Crystal & Case & Functional & Remark & NQCC C_Q for ¹⁷O [MHz] \\
\hline
a-InGaZnO4 & O atom (bonded to 1 In, 1 Ga and 2 Zn; 2.75 Å from the defect) at an O vacancy (charge +2; the missing O was bonded to 2 In and 2 Zn; nearest metals Zn at 2.0 Å, In at 2.2 Å, In at 2.5 Å, Zn at 2.6 Å and Ga at 3.1 Å) & LAK on r2SCAN geometries & such values missed their lab check; a learned potential made the glass; includes a lasting rearrangement of the glass & -2.70 \\